{"compound": "bare TiN(100)", "system": "reaction Mo(CO)6 → Mo(CO)5* + CO* at a full inhibitor layer of trimethoxy(propyl)silane (bound by Si(nPr)(OMe)3 → SiC5H13O2* + CH3O*; 1.7 per nm²), 1.78 nm² cell", "method": "r2SCAN+rVV10", "remark": "an unconfirmed saddle", "reacting Mo-C distance at the transition state [Å]": 2.28, "reacting C-Ti distance at the transition state [Å]": 3.03}
{"compound": "non-crystalline SiO₂ with 4.1 surface OH groups per square nanometer", "system": "reaction [C8H17O3P]H* + Hf(NMe2)4 → [C8H17O3P]Hf(NMe2)3* + HNMe2 (Hf(NMe2)4 = tetrakis(dimethylamido)hafnium) at a full inhibitor layer of octylphosphonic acid (bound by OctPO3H2 + OH* → PC8H18O3* + H2O; 4.1 per nm²), less one molecule per cell,, 1.45 nm² cell", "method": "HSE06-D3(BJ)//r2SCAN+rVV10", "remark": "not checked against measurements; a higher saddle may lie on the way; an unconfirmed saddle; one patch of a glass that a learned potential made; the reference layer relaxed to a lower form; the slab has a lower form", "transition-state energy (relative to the separated reactants) [eV]": -0.36, "activation barrier (from the adsorbed state) [eV]": 0.46}
{"compound": "non-crystalline HfO₂ with 6.7 surface OH groups per square nanometer", "system": "reaction HfCl4 → HfCl3* + Cl* at a full inhibitor layer of isopropanol (bound by iPrOH + OH* → C3H7O* + H2O; 5.0 per nm²), 1.19 nm² cell", "method": "ωB97M-V//r2SCAN+rVV10", "remark": "not checked against measurements; includes a rearrangement of the surface; one patch of a glass that a learned potential made; other bonds change too", "reaction energy (from the separated reactants to the adsorbed products) [eV]": -0.83}
{"compound": "bare tungsten(110)", "system": "reaction MoO2Cl2 → MoOCl2* + O* at a full inhibitor layer of aniline (bound by aniline → C6H6N* + ½ H2; 2.7 per nm²), 1.48 nm² cell", "method": "r2SCAN+rVV10", "remark": "not checked against measurements; a higher saddle may lie on the way; from a constrained structure, not a true saddle; other bonds change too", "transition-state energy (relative to the separated reactants) [eV]": -3.18, "shift of the transition-state energy by the inhibitor (inhibited less uninhibited surface, each at its best site) [eV]": 1.85}
{"compound": "bare Cu(111)", "system": "reaction TiI4 → TiI3* + I* at a full inhibitor layer of butanethiol (bound by BuSH → C4H9S* + ½ H2; 6.1 per nm²), less one molecule per cell,, 1.48 nm² cell, gas at 10 Pa", "method": "transition-state theory on rev-vdW-DF2//r2SCAN+rVV10", "remark": "not checked against measurements; an inhibitor lifts off the surface, over an unknown barrier; from a constrained structure, not a true saddle; includes a rearrangement of the surface; other bonds change too; the inhibitors move aside, over an unknown barrier; the product can fall back, so it assumes a further step that takes 1 s; the top may be a constrained point on the way into the layer; with estimated vibrations", "log10 of the net rate per site in s⁻¹, ignoring competing reactions (250 °C)": -14.1, "log10 of the net rate per site in s⁻¹, ignoring competing reactions (400 °C)": -13.3, "log10 of the net rate per site in s⁻¹, ignoring competing reactions (550 °C)": -13.2}
{"compound": "amorphous Si₃N₄, surface groups: 4.3 NH₂/nm² + 4.3 NH/nm²", "system": "reaction [C2H5S2]* + Ru(tmm)(CO)3 → [C2H5S2]Ru(tmm)(CO)2* + CO (Ru(tmm)(CO)3 = tricarbonyl(trimethylenemethane)ruthenium) at a full inhibitor layer of 1,2-ethanedithiol (bound by ethanedithiol + NH2* → C2H5S2* + NH3; 3.4 per nm²), 1.16 nm² cell", "method": "rev-vdW-DF2//r2SCAN+rVV10", "remark": "not checked against measurements; its edge-sharing tetrahedra may be unusually reactive; one patch of a glass that a learned potential made; the reference layer relaxed to a lower form; the slab has a lower form", "reaction energy (from the separated reactants to the adsorbed products) [eV]": 0.24, "reaction energy (from the separated reactants to the separated products) [eV]": 0.45}
{"compound": "bare ruthenium(0001)", "system": "dicobalt hexacarbonyl tert-butylacetylene adsorbed on a full inhibitor layer of aniline (bound by aniline → C6H6N* + ½ H2; 1.9 per nm²), 1.57 nm² cell", "method": "r2SCAN+rVV10", "shortest distance from the molecule's O to an inhibitor's H [Å]": 2.38, "height of the precursor's Co above the undisturbed layer's top heavy atom [Å]": 3.2, "net Bader charge of the adsorbed molecule [e]": -0.09}